Relaxed structures from a DFT study of Se on As's site at the Ga core of the 90° Shockley partial in GaAs (F-43m)

They can include metastable forms and reference structures, such as a clean host or a free molecule. Learned potentials proposed many of the starting structures, and made any amorphous part.

The defect in the dipole's cell (As287Ga288Se, net moment 1 μB), relaxed in r2SCAN:
576
Lattice="19.6274 -19.6999 0.0151 21.968 19.6999 -0.0305 0 0 16.0337" pbc="T T T"
As 20.429 -16.823 0.017
Ga 22.715 -15.989 0.016
As 15.677 -13.532 0.015
As 22.619 -13.534 0.01
Ga 17.997 -12.71 0.015
As 10.98 -10.254 0.024
As 17.968 -10.249 0.011
Ga 20.287 -9.433 0.008
As 20.324 -6.974 0.008
As 27.199 -6.99 -0.002
Ga 29.503 -6.2 0.013
Ga 8.603 -6.124 0.019
Ga 15.706 -6.143 0.003
Ga 22.641 -6.15 0.003
As 8.5 -3.652 0.021
As 15.837 -3.685 -0.003
As 22.763 -3.692 0.002
As 29.553 -3.749 0.003
Ga 3.811 -2.865 0.02
Ga 18.198 -2.866 0.002
Ga 25.083 -2.862 -0.006
As 18.534 -0.422 0.004
Ga 1.112 0.42 0.032
As 35.442 2.822 0.007
As 21.145 2.873 -0.003
As 14.352 2.995 -0.008
Ga 16.642 3.748 0.001
Ga 23.479 3.708 -0.005
Ga 37.75 3.707 -0.006
As 30.601 6.101 0.026
As 16.707 6.182 0.004
As 23.586 6.164 -0.002
Ga 19.004 6.991 -0.002
Ga 25.917 6.976 0.002
Ga 32.937 6.952 0.001
As 12.134 9.414 -0.016
As 19.022 9.437 0.001
As 25.951 9.44 -0.001
Ga 14.432 10.208 0.019
Ga 21.321 10.264 -0.006
Ga 28.277 10.261 0.01
As 21.282 12.719 -0.009
As 28.251 12.731 -0.004
Ga 16.686 13.472 -0.012
Ga 23.584 13.543 -0.01
As 23.477 15.998 -0.018
Ga 18.847 16.801 -0.019
As 3.457 -0.414 0.087
Ga 7.819 0.465 0.062
Ga 30.589 3.611 0.072
As 14.404 12.643 0.055
Ga 31.86 -3.01 0.179
Ga 13.902 0.609 0.24
As 32.404 -0.63 0.653
Ga 11.69 0.616 1.349
As 34.709 -0.598 1.777
As 12.257 -3.575 1.883
As 28.776 -0.468 1.947
Ga 24.319 0.425 1.943
As 10.954 2.924 1.9
Ga 8.702 7.017 1.948
As 16.978 -16.818 2.018
Ga 19.279 -15.984 2.022
As 19.167 -13.531 2.016
As 26.043 -13.494 1.991
Ga 14.468 -12.747 2.02
Ga 21.471 -12.711 2.014
As 14.465 -10.262 2.013
As 21.438 -10.257 2.009
As 28.307 -10.254 1.987
Ga 30.617 -9.501 1.999
Ga 9.816 -9.396 2.031
Ga 16.8 -9.434 2.017
Ga 23.739 -9.428 2.008
As 30.607 -7.077 2.003
As 16.841 -6.965 2.022
As 23.769 -6.978 2.006
As 9.828 -6.899 2.022
Ga 19.178 -6.152 2.014
Ga 26.075 -6.17 2
Ga 12.179 -6.069 1.95
As 5.029 -3.668 2.03
As 19.306 -3.692 2.019
As 26.167 -3.715 1.998
Ga 35.11 -3.01 2.003
Ga 21.644 -2.856 2.004
Ga 28.473 -2.923 2.006
Ga 14.705 -2.804 1.982
As 21.963 -0.409 1.992
Ga 17.499 0.417 2.03
Ga 39.274 0.428 1.983
As 4.234 2.877 2.004
As 17.718 2.871 2.005
As 24.638 2.872 1.99
Ga 34.153 3.565 2.011
Ga 20.024 3.701 2.004
Ga 27.014 3.667 1.999
Ga 6.479 3.771 1.978
Ga 13.207 3.816 1.972
As 27.089 6.139 2.001
As 34.1 6.071 1.997
As 13.266 6.234 2.001
As 20.129 6.156 2.002
Ga 29.438 6.94 2.037
Ga 15.573 6.983 2.009
Ga 22.439 6.988 2.003
As 15.58 9.417 2.02
As 22.474 9.446 2.001
As 29.463 9.431 2.014
Ga 17.87 10.242 2.005
Ga 24.789 10.272 2.002
As 17.83 12.689 2.003
As 24.763 12.734 1.997
Ga 20.115 13.524 1.996
Ga 27.081 13.569 2.005
As 20.005 15.976 1.985
Ga 22.283 16.816 1.984
As 21.964 19.273 1.991
Ga 32.893 -6.295 2.099
Ga 7.347 -2.793 2.077
As 15.2 -0.391 2.056
Ga 4.651 0.432 2.071
As 31.709 2.764 2.12
As 32.861 -3.87 2.199
As 7.051 -0.335 2.213
Ga 31.046 0.376 2.406
As 11.749 -0.376 3.657
Ga 11.175 -2.762 3.933
As 38.101 -0.43 3.937
Ga 27.655 0.395 3.921
Ga 35.719 0.407 3.885
Ga 9.85 3.809 3.938
As 9.847 6.237 3.942
As 20.436 -16.823 4.023
Ga 22.724 -15.99 4.028
As 15.675 -13.542 4.019
As 22.616 -13.54 4.017
Ga 17.995 -12.717 4.019
Ga 24.904 -12.713 4.012
As 10.981 -10.263 4.029
As 17.97 -10.258 4.016
As 24.864 -10.269 4.009
Ga 27.161 -9.472 3.997
Ga 13.303 -9.392 4.009
Ga 20.288 -9.438 4.014
As 20.327 -6.981 4.012
As 27.16 -7.041 4.004
As 13.325 -6.9 3.991
Ga 29.469 -6.322 4.006
Ga 22.641 -6.15 4.008
Ga 15.682 -6.111 4.022
Ga 8.669 -6.01 4.034
As 29.465 -3.909 3.995
As 36.235 -3.764 4.026
As 22.761 -3.696 4.004
As 15.78 -3.643 4.035
As 8.695 -3.499 4.04
Ga 3.784 -2.876 4.023
Ga 25.077 -2.873 3.999
Ga 18.164 -2.848 4.02
As 3.451 -0.42 4.021
As 25.348 -0.422 3.98
Ga 1.128 0.423 4
Ga 20.863 0.423 4.025
As 28.151 2.825 4.025
As 14.283 2.873 3.959
As 21.154 2.873 4.005
As 35.416 2.854 4.002
As 7.568 3.005 3.997
Ga 16.583 3.687 4.002
Ga 23.49 3.702 3.997
Ga 37.747 3.698 3.985
As 16.682 6.139 4.01
As 23.597 6.165 4.001
Ga 32.939 6.939 4.009
Ga 12.138 7.022 4.003
Ga 18.983 6.964 4.005
Ga 25.928 6.987 4.002
As 12.13 9.446 4.006
As 19.011 9.416 4.005
As 25.97 9.458 4.002
Ga 14.44 10.2 4.032
Ga 21.309 10.252 4.005
Ga 28.301 10.297 4.011
As 21.272 12.707 4
As 28.305 12.783 4.002
Ga 16.687 13.489 4.014
Ga 23.572 13.533 3.998
As 23.458 15.987 3.989
Ga 18.852 16.818 3.984
As 18.512 -0.405 4.076
Ga 14.054 0.402 4.051
Ga 30.575 3.603 4.119
As 30.596 6.094 4.066
As 14.422 12.626 4.066
Ga 31.685 -3.037 4.199
Ga 8.076 0.624 4.307
As 31.178 -0.643 4.699
Ga 10.309 0.611 5.343
As 28.867 -0.611 5.783
As 34.791 -0.471 5.936
Ga 39.262 0.418 5.946
As 10.944 2.93 5.912
As 16.957 -16.825 6.024
Ga 19.265 -15.996 6.026
As 19.158 -13.54 6.026
As 26.042 -13.498 6.028
Ga 14.504 -12.705 6.023
Ga 21.464 -12.72 6.023
As 21.429 -10.264 6.02
As 28.309 -10.257 6.001
As 14.483 -10.235 6.01
Ga 30.611 -9.477 6.026
Ga 9.816 -9.398 6.033
Ga 16.814 -9.424 6.018
Ga 23.73 -9.438 6.011
As 30.604 -7.05 6.032
As 16.853 -6.963 6.012
As 23.755 -6.99 6.014
As 9.827 -6.904 6.033
Ga 19.187 -6.151 6.015
Ga 26.061 -6.198 6.01
Ga 12.172 -6.057 6.014
As 26.131 -3.753 6.011
As 4.998 -3.701 6.019
As 19.316 -3.696 6.011
As 12.228 -3.568 6.015
Ga 28.429 -3.009 5.98
Ga 21.653 -2.862 6.01
Ga 35.078 -2.932 6.013
Ga 7.299 -2.811 6.022
As 21.98 -0.415 6.017
Ga 24.302 0.436 6.001
As 4.229 2.88 6.019
As 17.695 2.866 6.012
As 24.622 2.881 6.009
Ga 13.234 3.723 5.973
Ga 20.015 3.69 6.005
Ga 26.983 3.695 6.003
Ga 34.231 3.684 6.038
Ga 6.489 3.765 6.025
As 20.124 6.148 6.009
As 34.152 6.15 6.013
As 13.259 6.168 5.991
As 27.078 6.158 6.013
Ga 8.707 7.007 5.965
Ga 15.558 6.964 6.015
Ga 22.437 6.976 6.005
Ga 29.423 6.967 6.044
As 15.576 9.403 6.032
As 22.469 9.434 6.006
As 29.456 9.447 6.022
Ga 17.87 10.226 6.009
Ga 24.784 10.256 6.006
As 17.838 12.671 6.007
As 24.75 12.715 6.001
Ga 20.116 13.531 6.003
Ga 27.064 13.544 6
As 20.009 15.987 5.992
Ga 22.289 16.827 5.994
As 21.989 19.287 5.977
Ga 32.9 -6.282 6.079
As 32.866 -3.854 6.143
Ga 14.64 -2.78 6.06
As 6.748 -0.4 6.094
Ga 4.468 0.419 6.061
Ga 17.323 0.423 6.073
As 31.905 2.819 6.133
As 14.928 -0.331 6.198
Ga 32.535 0.424 6.414
As 10.196 -0.388 7.643
Ga 10.812 -2.776 7.918
Ga 27.878 0.41 7.895
Ga 35.921 0.379 7.913
Ga 9.87 3.779 7.929
As 20.427 -16.824 8.033
Ga 22.714 -15.991 8.03
As 15.677 -13.532 8.032
As 22.62 -13.535 8.027
Ga 17.996 -12.71 8.032
Ga 24.9 -12.673 8.018
As 10.979 -10.254 8.041
As 17.967 -10.249 8.027
As 24.876 -10.232 8.017
Ga 13.312 -9.418 8.019
Ga 20.286 -9.432 8.025
Ga 27.181 -9.435 8.005
As 20.323 -6.974 8.024
As 27.199 -6.991 8.015
As 13.354 -6.943 7.995
Ga 29.503 -6.2 8.03
Ga 8.592 -6.12 8.036
Ga 15.702 -6.14 8.02
Ga 22.64 -6.149 8.02
As 36.226 -3.787 8.001
As 8.502 -3.661 8.036
As 15.831 -3.683 8.014
As 22.762 -3.691 8.019
As 29.553 -3.75 8.02
Ga 3.807 -2.867 8.034
Ga 18.192 -2.866 8.019
Ga 25.083 -2.862 8.011
As 18.532 -0.422 8.017
As 25.486 -0.42 7.95
As 38.227 -0.435 7.979
Ga 1.11 0.418 8.047
Ga 20.854 0.423 8.003
As 35.442 2.822 8.024
As 7.628 2.885 8.001
As 21.143 2.872 8.013
As 28.183 2.853 7.985
As 14.362 3.005 8.008
Ga 23.477 3.706 8.012
Ga 37.749 3.707 8.011
Ga 16.646 3.756 8.017
As 30.6 6.101 8.042
As 9.842 6.21 7.962
As 16.712 6.189 8.02
As 23.584 6.162 8.015
Ga 12.139 6.988 7.991
Ga 19.007 6.994 8.014
Ga 25.915 6.974 8.019
Ga 32.937 6.953 8.018
As 12.134 9.416 8.001
As 19.024 9.44 8.017
As 25.947 9.436 8.016
Ga 14.432 10.209 8.036
Ga 21.321 10.265 8.011
Ga 28.272 10.257 8.026
As 21.281 12.719 8.008
As 28.245 12.723 8.012
Ga 16.687 13.473 8.004
Ga 23.582 13.542 8.006
As 23.473 15.997 7.999
Ga 18.848 16.802 7.998
As 3.45 -0.416 8.099
Ga 7.908 0.407 8.07
Ga 30.589 3.611 8.089
As 14.405 12.645 8.071
Ga 31.86 -3.009 8.196
Ga 13.894 0.624 8.285
As 32.404 -0.63 8.669
Ga 11.648 0.616 9.31
As 34.71 -0.597 9.796
As 12.241 -3.568 9.872
As 10.97 2.934 9.914
As 16.978 -16.818 10.035
Ga 19.278 -15.985 10.038
As 19.167 -13.532 10.033
As 26.043 -13.499 10.005
Ga 14.467 -12.746 10.037
Ga 21.47 -12.711 10.028
As 14.465 -10.261 10.03
As 21.438 -10.257 10.026
As 28.307 -10.255 10.005
Ga 30.616 -9.501 10.015
Ga 9.816 -9.393 10.048
Ga 16.799 -9.433 10.034
Ga 23.739 -9.427 10.023
As 30.607 -7.077 10.02
As 16.84 -6.964 10.037
As 23.768 -6.977 10.022
As 9.828 -6.899 10.034
Ga 19.177 -6.151 10.03
Ga 26.075 -6.17 10.017
Ga 12.176 -6.052 9.963
As 5.022 -3.672 10.046
As 19.305 -3.691 10.034
As 26.168 -3.715 10.014
Ga 35.111 -3.009 10.021
Ga 21.643 -2.856 10.02
Ga 28.473 -2.924 10.023
Ga 14.686 -2.808 9.997
As 28.777 -0.468 9.964
As 21.963 -0.408 10.007
Ga 17.505 0.415 10.048
Ga 24.32 0.424 9.96
Ga 39.276 0.428 10.001
As 4.232 2.876 10.018
As 17.72 2.871 10.02
As 24.638 2.872 10.007
Ga 34.154 3.565 10.029
Ga 20.025 3.701 10.021
Ga 27.014 3.666 10.016
Ga 6.481 3.763 9.971
Ga 13.213 3.827 9.983
As 27.089 6.138 10.018
As 34.1 6.071 10.014
As 13.272 6.243 10.016
As 20.13 6.156 10.019
Ga 8.701 7.016 9.96
Ga 15.578 6.99 10.024
Ga 22.439 6.987 10.02
As 15.582 9.422 10.037
As 22.473 9.445 10.018
As 29.462 9.43 10.03
Ga 17.872 10.246 10.022
Ga 24.787 10.27 10.018
As 17.831 12.691 10.02
As 24.76 12.731 10.014
Ga 20.116 13.526 10.013
Ga 27.076 13.566 10.018
As 20.006 15.978 10.002
Ga 22.284 16.817 10.001
As 21.966 19.274 10.01
Ga 32.894 -6.294 10.115
Ga 7.338 -2.798 10.077
As 15.213 -0.398 10.072
Ga 4.638 0.429 10.082
As 31.71 2.764 10.137
Ga 29.438 6.94 10.053
As 32.862 -3.87 10.216
As 7.018 -0.344 10.206
Ga 31.048 0.375 10.422
As 11.774 -0.373 11.639
Ga 11.174 -2.755 11.923
Ga 27.656 0.395 11.938
Ga 35.721 0.407 11.902
Ga 9.857 3.815 11.938
As 20.435 -16.823 12.04
Ga 22.722 -15.989 12.038
As 15.675 -13.542 12.036
As 22.615 -13.54 12.033
Ga 17.995 -12.717 12.035
Ga 24.903 -12.712 12.022
As 10.981 -10.263 12.045
As 17.97 -10.258 12.033
As 24.864 -10.269 12.024
Ga 27.161 -9.472 12.014
Ga 13.302 -9.39 12.026
Ga 20.288 -9.438 12.03
As 20.327 -6.981 12.028
As 27.16 -7.04 12.021
As 13.324 -6.896 12.002
Ga 29.469 -6.321 12.023
Ga 22.641 -6.15 12.024
Ga 15.682 -6.112 12.039
Ga 8.67 -6.011 12.043
As 29.465 -3.908 12.012
As 36.236 -3.763 12.043
As 22.761 -3.696 12.02
As 15.781 -3.645 12.045
As 8.695 -3.498 12.043
Ga 3.784 -2.877 12.037
Ga 25.077 -2.873 12.016
Ga 18.165 -2.848 12.036
As 3.451 -0.42 12.042
As 25.348 -0.421 11.996
As 38.103 -0.43 11.956
Ga 1.127 0.422 12.023
Ga 20.869 0.423 12.043
As 28.151 2.825 12.042
As 14.29 2.876 11.969
As 21.156 2.873 12.022
As 35.417 2.854 12.019
As 7.567 3.018 12.005
Ga 16.588 3.689 12.016
Ga 23.491 3.703 12.015
Ga 37.748 3.698 12.003
As 16.684 6.141 12.026
As 9.848 6.24 11.959
As 23.597 6.165 12.018
Ga 32.939 6.94 12.026
Ga 12.14 7.023 12.017
Ga 18.984 6.965 12.022
Ga 25.929 6.987 12.019
As 12.13 9.447 12.023
As 19.012 9.416 12.022
As 25.97 9.458 12.018
Ga 14.441 10.2 12.049
Ga 21.31 10.252 12.022
Ga 28.301 10.297 12.026
As 21.272 12.707 12.017
As 28.305 12.783 12.016
Ga 16.687 13.489 12.031
Ga 23.573 13.533 12.015
As 23.457 15.987 12.008
Ga 18.853 16.819 12.002
As 18.52 -0.405 12.093
Ga 14.068 0.408 12.057
Ga 30.575 3.603 12.135
As 30.596 6.094 12.083
As 14.422 12.626 12.083
Ga 31.686 -3.037 12.215
Ga 8.006 0.625 12.28
As 31.179 -0.643 12.715
Ga 10.275 0.679 13.205
As 28.867 -0.61 13.801
As 10.946 2.931 13.929
As 16.958 -16.825 14.042
Ga 19.266 -15.995 14.043
As 19.158 -13.539 14.042
As 26.04 -13.49 14.042
Ga 14.505 -12.705 14.039
Ga 21.464 -12.719 14.039
As 21.43 -10.264 14.037
As 28.309 -10.256 14.018
As 14.484 -10.235 14.026
Ga 30.611 -9.477 14.043
Ga 9.817 -9.4 14.049
Ga 16.815 -9.425 14.035
Ga 23.73 -9.438 14.027
As 16.855 -6.964 14.029
As 23.755 -6.99 14.03
As 30.604 -7.05 14.049
As 9.828 -6.904 14.045
Ga 19.189 -6.152 14.032
Ga 26.061 -6.197 14.026
Ga 12.174 -6.063 14.028
As 26.131 -3.752 14.027
As 5.001 -3.699 14.035
As 19.318 -3.696 14.027
As 12.239 -3.56 14.01
Ga 28.429 -3.008 13.996
Ga 21.655 -2.862 14.027
Ga 35.078 -2.932 14.03
Ga 7.307 -2.824 14.022
As 34.792 -0.471 13.952
As 21.983 -0.416 14.036
Ga 24.304 0.436 14.019
Ga 39.262 0.419 13.965
As 4.226 2.883 14.034
As 17.697 2.868 14.028
As 24.623 2.882 14.026
Ga 13.244 3.718 13.983
Ga 20.018 3.691 14.023
Ga 26.983 3.696 14.02
Ga 6.479 3.776 14.027
As 20.124 6.149 14.026
As 34.152 6.15 14.03
As 13.257 6.165 14.006
As 27.079 6.159 14.03
Ga 8.707 7.008 13.98
Ga 15.558 6.961 14.031
Ga 22.438 6.977 14.022
As 15.575 9.401 14.049
As 22.471 9.436 14.024
As 29.457 9.449 14.038
Ga 17.869 10.225 14.026
Ga 24.786 10.257 14.022
As 17.838 12.67 14.024
As 24.753 12.717 14.018
Ga 20.116 13.53 14.02
Ga 27.068 13.544 14.014
As 20.009 15.986 14.01
Ga 22.289 16.826 14.012
As 21.989 19.286 13.998
Ga 32.9 -6.282 14.096
Ga 14.659 -2.782 14.074
As 6.757 -0.406 14.108
Ga 4.464 0.423 14.081
Ga 17.337 0.425 14.09
Ga 34.231 3.684 14.055
Ga 29.424 6.968 14.061
As 32.866 -3.854 14.16
As 14.94 -0.335 14.202
As 31.905 2.818 14.15
Ga 32.536 0.424 14.43
Se 10.176 -0.402 15.652
Ga 27.878 0.41 15.911
Ga 35.92 0.379 15.928
Ga 9.876 3.782 15.946
Ga 24.898 -12.671 16.036
As 24.876 -10.231 16.034
Ga 13.313 -9.421 16.034
Ga 27.181 -9.434 16.022
As 13.356 -6.944 16.011
As 36.225 -3.788 16.018
Ga 10.844 -2.896 15.952
As 25.486 -0.42 15.968
As 38.225 -0.435 15.996
Ga 20.857 0.424 16.021
As 7.62 2.922 16.016
As 28.183 2.853 16.002
As 9.842 6.211 15.979
Ga 12.141 6.986 16.009
